r2SCAN+D4 predicts that C14H12N2Se4 (space group P-1) has a calculated band gap of 0.00 eV.
HSE gives CuCdHgGaTe4 (space group I-4) a calculated smallest direct gap of 0.913 eV.
HSE gives MnCuCo4Sn2 (space group P4/mmm) (ε_biax = +1.5% in the (001) plane) (remark: doubtful: it relaxed to a cell whose proportions differ from the given one's by over 8%) a volume of 15.0 Å³ per atom.
PET-OMAD-S (machine-learned potential) gives Pd6AlSb (space group Amm2) a shear modulus (Hill average) of 65.19 GPa, a Young's modulus (Hill average) of 173.4 GPa, a highest zone-centre vibration of the computed cell of 239.3 cm⁻¹, an energy relative to the P4/mmm order of -2.141 meV/atom, a Poisson's ratio (Hill average) of 0.330 and a longitudinal speed of sound in a polycrystal of 4.859 km/s.
SevenNet-l3i5+D3(BJ) (machine-learned potential) gives ZnAl2GeO6 (space group R3) a shear modulus (Hill average) of 105.4 GPa, a Young's modulus (Hill average) of 270.2 GPa, an elastic constant C11 of 383.9 GPa, an elastic constant C12 of 156.2 GPa, an elastic constant C13 of 107.2 GPa and an elastic constant C33 of 355.2 GPa.
r2SCAN+rVV10 gives Sc5HfMn4 (space group P4/mmm) a density of states within about 0.2 eV of the Fermi level of 1.173 states/eV per atom, a spin polarisation near the Fermi level of -31.37 % and a largest spin moment on one atom of 3.948 μB.
rVV10 predicts that C2N2S (space group Pbca) (+3% (100) biaxial strain, out-of-plane dimension fixed) has a hole mass (harmonic mean over directions) of 4.643 m_e, an energy relative to the unstrained cell of 2.403 meV/atom and a mean in-plane stress, positive in tension of 0.684 GPa.
MACE-MPA-0 (machine-learned potential) predicts that BaVNiP2 (space group I-4m2) has an elastic constant C44 of 42.35 GPa, a Poisson's ratio (Hill average) of 0.264, a longitudinal speed of sound in a polycrystal of 5.039 km/s, a transverse speed of sound in a polycrystal of 2.853 km/s and an elastic Debye temperature of 350.2 K.